First-principles data

gas-phase dissociation tBuNHNH2⁺ → (CH3)2CNHNH2⁺ + CH3, parent molecule: tert-butylhydrazine / ωB97M-V//ωB97X-D3(BJ) (remark: not checked against measurements) / 0 K dissociation energy: 1.29 eV
gas-phase dissociation Nb(NtBu)(OH)2⁺ → Nb(NtBu)(OH)⁺ + OH / ωB97M-V//ωB97X-D3(BJ) (remark: not checked against measurements) / 0 K dissociation energy: 4.86 eV
gas-phase dissociation GaMe2(OCH2CF3)⁺ → GaMe(OCH2CF3)⁺ + CH3 / ωB97M-V//ωB97X-D3(BJ) (remark: not checked against measurements) / 0 K dissociation energy: 0.66 eV
the gas-phase dissociation Ni(allyl)2⁺ → Ni(allyl) + allyl⁺ / ωB97M-V//ωB97X-D3(BJ) (remark: not checked against measurements; the double hybrid and the other functionals disagree) / 0 K dissociation energy: 3.96 eV
gas-phase dissociation TaMe⁺ → Ta⁺ + CH3 / ωB97M-V//ωB97X-D3(BJ) (remark: not checked against measurements; an atom's spin-orbit lowering may be too small) / 0 K dissociation energy: 3.18 eV
gas-phase dissociation Ru(allyl)Br(CO)3⁻ (rearranged) → RuBr(CO)3⁻ + allyl / ωB97M-V//ωB97X-D3(BJ) (remark: not checked against measurements) / 0 K dissociation energy: 1.02 eV
gas-phase dissociation Si(NMe2)(OMe)2⁺ → Si(NMe2)(OMe)⁺ + OCH3 / ωB97M-V//ωB97X-D3(BJ) (remark: not checked against measurements) / 0 K dissociation energy: 5.17 eV
gas-phase dissociation SiMe3(OAc)⁻ → SiMe2(OAc) + CH3⁻ / ωB97M-V//ωB97X-D3(BJ) (remark: not checked against measurements; the ion is at best metastable) / 0 K dissociation energy: 2.97 eV
gas-phase dissociation GaMe2I⁻ → GaMe2⁻ + I / ωB97M-V//ωB97X-D3(BJ) (remark: not checked against measurements) / 0 K dissociation energy: 3.02 eV
gas-phase dissociation CuH(acac)⁺ (rearranged) → CuH⁺ + acac, acac: acetylacetonato / ωB97M-V//ωB97X-D3(BJ) (remark: not checked against measurements) / 0 K dissociation energy: 5.59 eV
reaction TaCl2Br3⁺(g, rearranged) → TaCl2Br2⁺(g) + Br(g) / ωB97M-V//ωB97X-D3(BJ) (remark: not checked against measurements) / 0 K dissociation energy: 0.42 eV
gas-phase dissociation SnMe2(NMe2)⁻ → SnMe2 + NMe2⁻ / ωB97M-V//ωB97X-D3(BJ) (remark: not checked against measurements) / 0 K dissociation energy: 2.79 eV
gas-phase dissociation AlH2Me⁻ → AlH2⁻ + CH3 / ωB97M-V//ωB97X-D3(BJ) (remark: not checked against measurements) / 0 K dissociation energy: 2.53 eV
the gas-phase dissociation Co(CO)2(NO)(NH3)⁺ → Co(CO)2(NO) + NH3⁺ / ωB97M-V//ωB97X-D3(BJ) (remark: not checked against measurements; spin-contaminated) / 0 K dissociation energy: 4.42 eV
gas-phase dissociation Hf(OEt)3⁻ → Hf(OEt)2 + OEt⁻ / ωB97M-V//ωB97X-D3(BJ) (remark: not checked against measurements) / 0 K dissociation energy: 3.50 eV
gas-phase dissociation Zn(NMe2)⁺ → Zn⁺ + NMe2 / ωB97M-V//ωB97X-D3(BJ) (remark: not checked against measurements) / 0 K dissociation energy: 2.49 eV